hexagonal CsRbY₂Se₄ in No. 187; vdW-DF3-opt1; average volume per atom 30.4 Å³ per atom
orthorhombic Nb₄Pt in No. 69; DFT-HSE06; average volume per atom 17.2 Å³ per atom